DFT results

Li4(O2)3 (Cc, monoclinic) / r2SCAN / ΔH_f -1.14 eV per atom
C15H18N2O3 (P-1, triclinic) / HSE06 / theoretical band gap E_g 2.85 eV
Na4PbSi2Te6 (C2, monoclinic) / r²SCAN+rVV10 shifted to the HSE06 gap / refractive index extrapolated to infinite wavelength 2.71 / high-frequency dielectric constant 7.36 / refractive index at 589 nm 3.08 / birefringence Δn at long wavelengths 0.219 / birefringence Δn at 589 nm 0.293 / direct absorption edge (α = 1 μm⁻¹) 2.46 eV
Mn5PdS8 (F-43m) / r2SCAN / wavelength of the reflectance dip 550 nm / reflectance at the dip minimum 31 %
Sr3AuSn3Bi2 (P-62m, hexagonal) / r²SCAN+rVV10 / Bader volume averaged over Sr sites 20.7 Å³ / Bader volume averaged over Au sites 27.8 Å³ / Bader volume averaged over Sn sites 32.5 Å³ / Bader volume averaged over Bi sites 43.4 Å³
Ti3TaCo2 (P4/mmm, tetragonal) / r2SCAN / single-crystal elastic constant C11 274 GPa / single-crystal elastic constant C12 86.7 GPa / single-crystal elastic constant C13 125 GPa / single-crystal elastic constant C33 211 GPa / single-crystal elastic constant C44 93.2 GPa / single-crystal elastic constant C66 55.5 GPa
Na5CmO4 (Immm) / r2SCAN / DOS effective mass m_d* of the conduction band 0.38 m_0 / electron effective density of states (Nc) at 300 K 5.9e+18 cm⁻³ / energy separation to the next conduction band of the same spin 1.90 eV / hole effective mass m_p* 5.7 m_0 / hole DOS effective mass 12 m_0 / effective density of states for holes at T = 300 K 1.1e+21 cm⁻³
ThPtSn (F-43m, cubic) / r2SCAN / effective mass of electrons 0.42 m_0
Sc2MgPt4Ga (P4/mmm, tetragonal) / r2SCAN / ε″ (interband, 0.5 eV) 52 / ε″ (interband, 0.75 eV) 46 / ε″ (interband, 1 eV) 24 / ε″ (interband, 1.25 eV) 25 / ε″ (interband, 1.5 eV) 19 / ε″ (interband, 2 eV) 12
Cr3FeAl2 (P4mm, tetragonal) / r2SCAN / Re ε_r at 633 nm wavelength 13 / imaginary part of the dielectric function at 633 nm 23
Cs6PtSb2 (R-3m, rhombohedral) / r²SCAN+rVV10 / ΔH_f -0.46 eV per atom
Li2RuH6 (Immm, orthorhombic) / r2SCAN / theoretical band gap E_g 1.27 eV
LuCdSn (I4/mmm, tetragonal), 119Sn Mössbauer spectroscopy / r2SCAN / Sn isomer shift relative to CaSnO3 or SnO2 1.91 mm/s / quadrupole splitting (QS) at the Sn site -1.06 mm/s / tin electric field gradient (V_zz) 12.8 ×10²¹ V/m² / η_Q(Sn) 0.00
BaCuP (I41md) / r2SCAN / DOS effective mass m_d* of the conduction band 0.18 m_0 / electron effective density of states (Nc) at 300 K 1.9e+18 cm⁻³ / gap to the next-higher conduction band 1.10 eV / hole effective mass m_p* 0.49 m_0 / hole DOS effective mass 2.3 m_0 / effective density of states for holes at T = 300 K 8.5e+19 cm⁻³
C4H9ClN2 (C2/c, monoclinic) / r²SCAN+rVV10 / splitting of the top two valence bands 0.00 eV
Fe2O(CO3)2 (C2/c) / r²SCAN+U+rVV10 / ΔH_f -1.47 eV per atom
Cu2MnCr3O8 (R-3m, rhombohedral) / r2SCAN / average on-site plus induced spin moment μ_s per Mn 3.05 μ_B / average on-site plus induced spin moment μ_s per Cr 2.65 μ_B
Ti8Ta (I4/mmm, tetragonal) / r2SCAN / Ti 3d contribution to N(E_F) in states per eV per Ti atom 1.31 / Ta 5d contribution to N(E_F) in states per eV per Ta atom 0.87
C10H12IN3O (P-1, triclinic) / r²SCAN+rVV10 / effective mass of electrons 11.00 m_0
Sn4SbTe5 (I4/m, tetragonal) / r²SCAN+rVV10 / ε″ (interband, 3 eV) 11 / ε″ (interband, 5 eV) 1.8
Ni9CuSi2 (P4/mmm, tetragonal) / r2SCAN / volume magnetization μ_0M 0.27 T / degree of spin polarisation at the Fermi energy -63 %
SrCa2Zn2Ga2 (R-3m) / r2SCAN / gallium electric field gradient (V_zz) 3.83 ×10²¹ V/m² / η_Q(Ga) 0.00 / absolute value of the nuclear quadrupole coupling constant of gallium 15.9 MHz / highest ν_NQR(Ga) 7.93 MHz
SrMgAg2Sn2 (P-3m1, trigonal) / r2SCAN / Re ε_r at 633 nm wavelength 3.6 / imaginary part of the dielectric function at 633 nm 9.8
LuNiP (P63/mmc) / r2SCAN / NN Ni–P separation 2.21 angstrom / NN Lu–Ni separation 2.85 angstrom / NN Lu–P separation 2.87 angstrom